DFT results

Formula  System  Functional  Remark  Result
rutile GeO2 (P42/mnm) with W on 4.17% of the Ge sites (1.5×10²¹ cm⁻³)  periodic array of neutral dopants, at the undoped r2SCAN lattice, site symmetry mmm, no spin-orbit coupling  HSE06 on r2SCAN geometries  not checked against measurements; another form is close in energy, and other methods may prefer it  theoretical centroid of the lowest majority-spin in-gap impurity band above the VBM 1.98 eV; theoretical bottom of the lowest in-gap impurity band (majority spin) above the VBM 1.97 eV; theoretical lowest spin-majority gap impurity band, upper edge above the VBM 1.99 eV; filling of the lowest majority-spin dopant-induced band inside the gap 100 %; W character of the lowest majority spin in-gap impurity band 78 %; tungsten-neighbour weight of the lowest majority-spin impurity band in the gap 7 %
MgZnO₂(Pmc21):Mo_Zn 12.5%, 2.6×10²¹ cm⁻³  ordered alloy host, neutral dopants in a periodic supercell, lattice fixed at undoped r2SCAN values, C_s site, without spin-orbit coupling  TASK on r2SCAN geometries  not checked against measurements; the host is distorted throughout the cell; another form is close in energy, and other methods may prefer it; the valence band edge is ill-defined  theoretical centroid of the lowest majority-spin in-gap impurity band above the VBM 1.78 eV; theoretical bottom of the lowest in-gap impurity band (majority spin) above the VBM 1.40 eV; theoretical lowest spin-majority gap impurity band, upper edge above the VBM 1.94 eV; filling of the lowest majority-spin dopant-induced band inside the gap 100 %; Mo character of the lowest majority spin in-gap impurity band 20 %; molybdenum-neighbour weight of the lowest majority-spin impurity band in the gap 6 %
MgZnO₂(Pmc21):Mo_Mg 6.25%, 1.3×10²¹ cm⁻³  ordered alloy, periodic array of neutral dopants, at the undoped r2SCAN lattice, site symmetry 1, no spin-orbit coupling  LAK on r2SCAN geometries  not checked against measurements; another form is close in energy, and other methods may prefer it  theoretical centroid of the lowest majority-spin in-gap impurity band above the VBM 1.67 eV; theoretical bottom of the lowest in-gap impurity band (majority spin) above the VBM 1.57 eV; theoretical lowest spin-majority gap impurity band, upper edge above the VBM 1.78 eV; filling of the lowest majority-spin dopant-induced band inside the gap 100 %; Mo character of the lowest majority spin in-gap impurity band 75 %; molybdenum-neighbour weight of the lowest majority-spin impurity band in the gap 17 %
crystalline AlSb (F-43m) containing 6.25 O_Sb impurities per hundred Sb sites (1.1×10²¹ cm⁻³)  neutral-dopant supercell, cell held at the pristine r2SCAN+rVV10 lattice, point symmetry 3m at the site, spin-orbit coupling omitted  LAK on r2SCAN geometries  not checked against measurements  theoretical centroid of the lowest majority-spin in-gap impurity band above the VBM 0.37 eV; theoretical bottom of the lowest in-gap impurity band (majority spin) above the VBM 0.12 eV; theoretical lowest spin-majority gap impurity band, upper edge above the VBM 0.44 eV; filling of the lowest majority-spin dopant-induced band inside the gap 100 %; O character of the lowest majority spin in-gap impurity band 7 %; oxygen-neighbour weight of the lowest majority-spin impurity band in the gap 28 %
3C-SiC (F-43m) with Zn on 1.56% of the C sites (7.6×10²⁰ cm⁻³)  periodic array of neutral dopants, at the undoped r2SCAN lattice, no spin-orbit coupling  TASK on r2SCAN geometries  not checked against measurements  theoretical centroid of the lowest majority-spin in-gap impurity band above the VBM 1.16 eV; theoretical bottom of the lowest in-gap impurity band (majority spin) above the VBM 1.01 eV; theoretical lowest spin-majority gap impurity band, upper edge above the VBM 1.62 eV; filling of the lowest majority-spin dopant-induced band inside the gap 100 %; Zn character of the lowest majority spin in-gap impurity band 29 %; zinc-neighbour weight of the lowest majority-spin impurity band in the gap 29 %